r²SCAN + spin-orbit coupling run on Ac2ReO5 (I4/m) finished: spin splitting of the valence band = 0.00 meV, valence-band spin-splitting constant = 0.00 eV Å, conduction-band spin splitting Δc = 0.00 meV, conduction-band spin-splitting constant α = 0.00 eV Å
r²SCAN + spin-orbit coupling run on Al1 Br2 Cl2 Cu1 (C2, No. 5) finished: spin splitting of the valence band = 0.00 meV, valence-band spin-splitting constant = 0.07 eV Å, conduction-band spin splitting Δc = 0.00 meV
r²SCAN + spin-orbit coupling run on MgO (P42/mnm) finished: spin splitting of the valence band = 0.00 meV, valence-band spin-splitting constant = 0.00 eV Å, conduction-band spin splitting Δc = 0.00 meV, conduction-band spin-splitting constant α = 0.00 eV Å
r²SCAN + spin-orbit coupling run on Au1 F11 Pd2 (Ibam, No. 72) finished: spin splitting of the valence band = 0.00 meV, valence-band spin-splitting constant = 0.00 eV Å, conduction-band spin splitting Δc = 0.00 meV, conduction-band spin-splitting constant α = 0.00 eV Å
r²SCAN + spin-orbit coupling run on In2 Se2 Te1 (C2/m, No. 12) finished: spin splitting of the valence band = 0.00 meV, valence-band spin-splitting constant = 0.00 eV Å, conduction-band spin splitting Δc = 0.00 meV, conduction-band spin-splitting constant α = 0.00 eV Å
r²SCAN + spin-orbit coupling run on Ge1 Li2 Pb1 Se4 (Cm, No. 8) finished: spin splitting of the valence band = 4 meV, valence-band spin-splitting constant = 0.13 eV Å, conduction-band spin splitting Δc = 890 meV
r²SCAN + spin-orbit coupling run on alpha-Na₃PO₄ (P4̄2₁c, No. 114) finished: spin splitting of the valence band = 0.00 meV, conduction-band spin splitting Δc = 0.00 meV
r²SCAN + spin-orbit coupling run on CsRb(SeH)2 (Pm) finished: spin splitting of the valence band = 0.00 meV, valence-band spin-splitting constant = 0.07 eV Å, conduction-band spin splitting Δc = 0.00 meV
r²SCAN + spin-orbit coupling run on Au1 H1 I1 (Fmmm, No. 69) finished: spin splitting of the valence band = 0.00 meV, valence-band spin-splitting constant = 0.00 eV Å, conduction-band spin splitting Δc = 0.00 meV, conduction-band spin-splitting constant α = 0.00 eV Å
r²SCAN + spin-orbit coupling run on SrNb2O6 (P-31m) finished: spin splitting of the valence band = 0.00 meV, valence-band spin-splitting constant = 0.00 eV Å, conduction-band spin splitting Δc = 0.00 meV, conduction-band spin-splitting constant α = 0.00 eV Å
r²SCAN + spin-orbit coupling run on Ba2OF2 (P42/mcm) finished: spin splitting of the valence band = 0.00 meV, valence-band spin-splitting constant = 0.00 eV Å, conduction-band spin splitting Δc = 0.00 meV, conduction-band spin-splitting constant α = 0.00 eV Å
r²SCAN + spin-orbit coupling run on N4 Sr4 Ti1 (P1̄, No. 2) finished: spin splitting of the valence band = 0.00 meV, valence-band spin-splitting constant = 0.00 eV Å, conduction-band spin splitting Δc = 0.00 meV, conduction-band spin-splitting constant α = 0.00 eV Å
r²SCAN + spin-orbit coupling run on Br6 Mg1 Rb1 Sc1 (P3̄1c, No. 163) finished: spin splitting of the valence band = 0.00 meV, valence-band spin-splitting constant = 0.00 eV Å, conduction-band spin splitting Δc = 0.00 meV, conduction-band spin-splitting constant α = 0.00 eV Å
r²SCAN + spin-orbit coupling run on S1 Se1 Zr1 (P2₁/m, No. 11) finished: spin splitting of the valence band = 0.00 meV, valence-band spin-splitting constant = 0.00 eV Å, conduction-band spin splitting Δc = 0.00 meV, conduction-band spin-splitting constant α = 0.00 eV Å
r²SCAN + spin-orbit coupling run on Ac1 Bi1 F8 Na2 (Pmmm, No. 47) finished: spin splitting of the valence band = 0.00 meV, valence-band spin-splitting constant = 0.00 eV Å, conduction-band spin splitting Δc = 0.00 meV, conduction-band spin-splitting constant α = 0.00 eV Å
r²SCAN + spin-orbit coupling run on S3 Sb2 (P2₁/c, No. 14) finished: spin splitting of the valence band = 0.00 meV, valence-band spin-splitting constant = 0.00 eV Å, conduction-band spin splitting Δc = 0.00 meV, conduction-band spin-splitting constant α = 0.00 eV Å
r²SCAN + spin-orbit coupling run on C₁₂H₁₈Cl₂N₂PdS (P1̄, No. 2) finished: spin splitting of the valence band = 0.00 meV, valence-band spin-splitting constant = 0.00 eV Å, conduction-band spin splitting Δc = 0.00 meV, conduction-band spin-splitting constant α = 0.00 eV Å
r²SCAN + spin-orbit coupling run on K3 O6 Rh1 Sc2 (C2/m, No. 12) finished: spin splitting of the valence band = 0.00 meV, valence-band spin-splitting constant = 0.00 eV Å, conduction-band spin splitting Δc = 0.00 meV, conduction-band spin-splitting constant α = 0.00 eV Å
r²SCAN + spin-orbit coupling run on Al1 B1 Li2 O4 (P2₁/c, No. 14) finished: spin splitting of the valence band = 0.00 meV, valence-band spin-splitting constant = 0.00 eV Å, conduction-band spin splitting Δc = 0.00 meV, conduction-band spin-splitting constant α = 0.00 eV Å
r²SCAN + spin-orbit coupling run on I2 Sn1 (C2/m, No. 12) finished: spin splitting of the valence band = 0.00 meV, valence-band spin-splitting constant = 0.00 eV Å, conduction-band spin splitting Δc = 0.00 meV, conduction-band spin-splitting constant α = 0.00 eV Å
r²SCAN + spin-orbit coupling run on ordered CaI₀.₅Br₁.₅ (R3̄m, No. 166) finished: spin splitting of the valence band = 0.00 meV, valence-band spin-splitting constant = 0.00 eV Å, conduction-band spin splitting Δc = 0.00 meV, conduction-band spin-splitting constant α = 0.00 eV Å
r²SCAN + spin-orbit coupling run on gamma0-Li₂MgSiO₄ finished: spin splitting of the valence band = 0.00 meV, valence-band spin-splitting constant = 0.00 eV Å, conduction-band spin splitting Δc = 0.00 meV, conduction-band spin-splitting constant α = 0.00 eV Å
r²SCAN + spin-orbit coupling run on Ba1 O3 Se1 (R3c, No. 161) finished: spin splitting of the valence band = 0.00 meV, valence-band spin-splitting constant = 0.09 eV Å, conduction-band spin splitting Δc = 0.00 meV, conduction-band spin-splitting constant α = 0.12 eV Å
r²SCAN + spin-orbit coupling run on Zn2Ti3O8 (P4332) finished: spin splitting of the valence band = 6 meV, conduction-band spin splitting Δc = 0.00 meV
r²SCAN + spin-orbit coupling run on Ba1 F8 La2 (C2/m, No. 12) finished: spin splitting of the valence band = 0.00 meV, valence-band spin-splitting constant = 0.00 eV Å, conduction-band spin splitting Δc = 0.00 meV, conduction-band spin-splitting constant α = 0.00 eV Å
r²SCAN + spin-orbit coupling run on Nb2 O5 (P2₁2₁2₁, No. 19) finished: spin splitting of the valence band = 2 meV, conduction-band spin splitting Δc = 62 meV
r²SCAN + spin-orbit coupling run on Au1 Br1 Cs4 F2 (I4/mmm, No. 139) finished: spin splitting of the valence band = 0.00 meV, valence-band spin-splitting constant = 0.00 eV Å, conduction-band split-off energy = 0.50 eV, conduction-band spin splitting Δc = 0.00 meV, conduction-band spin-splitting constant α = 0.00 eV Å
r²SCAN + spin-orbit coupling run on F6 In1 K1 Rb2 (I4/m, No. 87) finished: spin splitting of the valence band = 0.00 meV, valence-band spin-splitting constant = 0.00 eV Å, conduction-band spin splitting Δc = 0.00 meV, conduction-band spin-splitting constant α = 0.00 eV Å
r²SCAN + spin-orbit coupling run on Ca1 F6 Ge1 (P312, No. 149) finished: spin splitting of the valence band = 2 meV, conduction-band spin splitting Δc = 0.00 meV
r²SCAN + spin-orbit coupling run on Ca1 O4 Se1 (Cmce, No. 64) finished: spin splitting of the valence band = 0.00 meV, valence-band spin-splitting constant = 0.00 eV Å, conduction-band spin splitting Δc = 0.00 meV, conduction-band spin-splitting constant α = 0.00 eV Å
r²SCAN + spin-orbit coupling run on Ba5 N6 Si2 (C2/m, No. 12) finished: spin splitting of the valence band = 0.00 meV, valence-band spin-splitting constant = 0.00 eV Å, conduction-band spin splitting Δc = 0.00 meV, conduction-band spin-splitting constant α = 0.00 eV Å
r²SCAN + spin-orbit coupling run on Tl3YSc2Te6 (C2/m) finished: spin splitting of the valence band = 0.00 meV, valence-band spin-splitting constant = 0.00 eV Å, conduction-band spin splitting Δc = 0.00 meV, conduction-band spin-splitting constant α = 0.00 eV Å